| Compound | Symmetry | Case | Method | Remark | Surface energy σ [J/m2] |
|---|---|---|---|---|---|
| Mg$_{2}$CdZn$_{2}$S$_{5}$ | I$\bar{4}$m2, no. 119 | (100) surface plane, 5.9 Å thick layer | MACE-MPA-0 (machine-learned potential) | - | 0.5 |
| TiSiO$_{4}$ | P$\bar{4}$2$_{1}$m, no. 113 | (100) surface plane, 6.6 Å thick layer | r2SCAN+D3(BJ)-ATM | - | 1.1 |
| CoGa2 | I4/mmm | (100) surface, 5.9 Å film | WC | doubtful: it includes the strain energy of another functional's geometry | 1.5 |
| Ba2Mg6Sn3 | P-62m | (10-10) surface, 15.1 Å film | HSE06 hybrid DFT | doubtful: it includes the strain energy of another functional's geometry | 0.6 |
| LaPdCuGa | R3m, no. 160 | (11$\bar{2}$0) surface plane, 4.3 Å thick layer | PET-OMat-S (machine-learned potential) | - | 1.0 |
| CaCo$_{4}$As$_{2}$ | P4$_{2}$/mnm, no. 136 | (001) surface plane, 9.0 Å thick layer | HISS | doubtful: it includes the strain energy of another functional's geometry | 0.7 |
| HfTiSi4 | F222 | (110) surface, 8.4 Å film | PET-OMAD-S (machine-learned potential) | - | 2.2 |
| GdSeO$_{3}$Cl | Pnma, no. 62 | (010) surface plane, 3.5 Å thick layer | HSE06 hybrid DFT | doubtful: it includes the strain energy of another functional's geometry | 0.4 |
| U$_{2}$PN$_{2}$ | P$\bar{3}$m1, no. 164 | (11$\bar{2}$0) surface plane, 3.7 Å thick layer | LDA+SOC | doubtful: it includes the strain energy of another functional's geometry | 1.8 |
| Nb$_{2}$Mo$_{3}$ | P4/mmm, no. 123 | (110) surface plane, 4.5 Å thick layer | HSE06 hybrid DFT | doubtful: it includes the strain energy of another functional's geometry | 3.0 |
| In$_{5}$AsSb$_{4}$ | Cm, no. 8 | (010) surface plane, 9.1 Å thick layer | DFT (PBEsol) | - | 0.4 |
| YHfCu$_{4}$ | P4/mmm, no. 123 | (110) surface plane, 9.4 Å thick layer | r2SCAN meta-GGA | - | 1.3 |
| Hf$_{4}$PdCu | P4/mmm, no. 123 | (110) surface plane, 9.0 Å thick layer | DFT (PBEsol) | - | 2.0 |
| NaO2Br | P21/c | (010) surface, 17.0 Å film | DFT (PBEsol) | - | 0.2 |
| Cd$_{4}$ZnSTe$_{4}$ | R3m, no. 160 | (11$\bar{2}$0) surface plane, 8.9 Å thick layer | r2SCAN meta-GGA | - | 0.2 |
| Sc$_{2}$RhZn | P4/mmm, no. 123 | (110) surface plane, 6.8 Å thick layer | r2SCAN meta-GGA | - | 1.5 |
| ScGeTe | P4/nmm, no. 129 | (100) surface plane, 9.6 Å thick layer | PET-OMat-S (machine-learned potential) | - | 0.9 |
| TiTaO$_{4}$ | P2$_{1}$/c, no. 14 | (010) surface plane, 9.4 Å thick layer | r2SCAN+rVV10 | doubtful: it includes the strain energy of another functional's geometry | 1.4 |
| CrGe | P6/mmm, no. 191 | (10$\bar{1}$0) surface plane, 18.6 Å thick layer | DFT-LDA | doubtful: it includes the strain energy of another functional's geometry | 2.1 |
| Sc$_{4}$CN | C2/m, no. 12 | (010) surface plane, 8.1 Å thick layer | r2SCAN+D3(BJ) | - | 2.2 |
| Ti$_{5}$NbCo$_{6}$ | Immm, no. 71 | (010) surface plane, 9.7 Å thick layer | r2SCAN meta-GGA | - | 2.9 |
| PtSTe | P2$_{1}$/m, no. 11 | (010) surface plane, 13.6 Å thick layer | TM | doubtful: it includes the strain energy of another functional's geometry | 1.0 |
| HfTi$_{4}$N$_{5}$ | Immm, no. 71 | (010) surface plane, 4.3 Å thick layer | DFT (PBEsol) | - | 1.6 |
| Mg$_{2}$RuH$_{6}$ | Fm$\bar{3}$m, no. 225 | (111) surface plane, 11.4 Å thick layer | vdW-DF-C09 | doubtful: it includes the strain energy of another functional's geometry | 0.8 |
| RbK3Na2As2 | P3m1 | (11-20) surface, 13.3 Å film | DFT (PBEsol) | - | 0.3 |
| Sc5CO5 | C2/m | (100) surface, 9.4 Å film | MACE-MPA-0 (machine-learned potential) | - | 2.1 |
| LaPdSi | I41md | (110) surface, 12.0 Å film | r2SCAN meta-GGA | - | 1.2 |
| Ba$_{2}$IrPdIn$_{4}$ | Amm2, no. 38 | (010) surface plane, 4.5 Å thick layer | PET-OMat-S (machine-learned potential) | - | 0.7 |
| Sc$_{5}$HfN$_{4}$ | C2/m, no. 12 | (100) surface plane, 13.4 Å thick layer | r2SCAN meta-GGA | - | 1.2 |
| ZrV$_{2}$Ga$_{4}$ | I4/mmm, no. 139 | (101) surface plane, 12.0 Å thick layer | r2SCAN+D3(BJ)-ATM | - | 1.9 |
| La$_{2}$AuGe | P4/mmm, no. 123 | (110) surface plane, 10.3 Å thick layer | r2SCAN meta-GGA | - | 0.7 |
| CrAl | P4/nmm, no. 129 | (001) surface plane, 11.6 Å thick layer | HSE06 hybrid DFT | doubtful: it includes the strain energy of another functional's geometry | 1.1 |